Calculated properties

## an extra Cu atom in amorphous WO3, charge +2, Fermi level at mid-gap, mean over cells' lowest sites
r2SCAN+rVV10 on r2SCAN geometries results
remark: not checked against measurements; a learned potential made the glass; the glass settled further in some cells
E_sol vs. bulk Cu: -1.62 eV
solution energy relative to a free Cu atom: -5.75 eV

## gas-phase reaction SiEtCl3 → SiEtCl2 + Cl
ωB97M-V//PBE0-D3(BJ) results
bond dissociation enthalpy at 298 K: 475.5 kJ mol⁻¹
Gibbs free energy change of the reaction at 298 K and 1 bar: 434 kJ mol⁻¹
Gibbs free energy change of the reaction at 500 K and 1 bar: 405 kJ mol⁻¹
Gibbs free energy change of the reaction at 700 K and 1 bar: 376 kJ mol⁻¹

## two-atom system of uncharged Cl and Y in free space, spin treatment: unrestricted, state: lowest found
scalar-relativistic CCSD(T) results
remark: unlike r2SCAN's
number of unpaired electrons (nα − nβ) at r = 1 Å: 2
number of unpaired electrons (nα − nβ) at r = 1.2 Å: 2
number of unpaired electrons (nα − nβ) at r = 1.3 Å: 0.00

## bare Ru(0001), reaction Hf(MeCp)2Me(OMe) → C14H19HfO* + H* (by C-H scission; Hf(MeCp)2Me(OMe) = methoxo(methyl)bis(methylcyclopentadienyl)hafnium) at a full inhibitor layer of butylphosphonic acid (bound by BuPO3H2 → PC4H10O3* + ½ H2; 5.7 per nm²), 1.57 nm² cell
optB88-vdW//r2SCAN+rVV10 results
remark: not checked against measurements; a surface atom is drawn up, over an unknown barrier; from a constrained structure, not a true saddle; the reference layer relaxed to a lower form
apparent barrier (transition state vs. separated reactants): 6.91 eV
activation barrier relative to the adsorbed state: 7.81 eV
ΔETS = ETS(with inhibitor) − ETS(without inhibitor), best site on each surface: 8.48 eV

## gallium nitride (GaN), N self-interstitial, charge -1, Cs symmetry, local vibrational mode: the 2nd highest of 5, mostly of atoms other than the defect's N
r2SCAN results
modal KE fraction (N neighbor, 1.45 Å from defect N): 0.89
squared amplitude of the normalized mass-weighted eigenvector on a Ga atom close to the defect: 0.03

## adsorbed TiCl₄ on the distorted bare c-TaN(100) surface, associative (non-dissociative) adsorption at 0.65 nm⁻²
r2SCAN+rVV10 results
remark: this method missed its lab check; the thin slab distorts; the surface is metastable, as it has a lower form
ΔE_ads (negative means binding): -5.31 eV

## dissociation step H₂(a) → 2 H(a) over Mo(110) with an adlayer of 2.9 (CH₃)₃CN per nm², supercell area of 1.75 nm²
optB88-vdW//rev-vdW-DF2 results
remark: not checked against measurements; an adsorbed state may be short-lived; it may split as it lands
ΔrE for separately adsorbed species: -1.13 eV

## H at the asymmetric 82° grain boundary (-1 3 -2)/(-1 0 1) in C54 TiSi2, lowest arrangement found, 4.97 solute atoms per nm², with a the shortest axis and c the longest
PBEsol results
remark: not checked against measurements
mean segregation energy E_seg per solute atom referenced to the lowest-energy site in bulk TiSi₂ (negative = favorable): -0.35 eV